DFT results

tetragonal gadolinium orthoniobate, +2.4% (001) biaxial strain
functional: GGA-PBEsol
strain normal to the (001) plane: -1.583 %